Computed values

With r2SCAN meta-GGA, we obtain for hexagonal NbCu₂ (space group P6/mmm, hexagonal) a resistivity from phonons at 300 K (along c) of 4.350 μΩ cm, an electron-phonon coupling constant λ of 0.191 and an electrons' mean free path at 300 K of 13.83 nm.